DFT results

Formula; Space group; Case; Functional; Separation of the gallium–antimony neighbours most extended by the load at 0% applied tensile strain [Å]; Separation of the gallium–antimony neighbours most extended by the load at 1% applied tensile strain [Å]; Separation of the gallium–antimony neighbours most extended by the load at 2.5% applied tensile strain [Å]; Separation of the gallium–antimony neighbours most extended by the load at 5% applied tensile strain [Å]; Separation of the gallium–antimony neighbours most extended by the load at 7.5% applied tensile strain [Å]; Separation of the gallium–antimony neighbours most extended by the load at 10% applied tensile strain [Å]
GaSb (gallium antimonide); F-43m, No. 216; under a constant hydrostatic tension of 2 GPa, in tension along [111], other stresses relaxed, stress and strain counted from the hydrostatic state; r2SCAN; 2.694; 2.711; 2.740; 2.792; 2.854; 2.924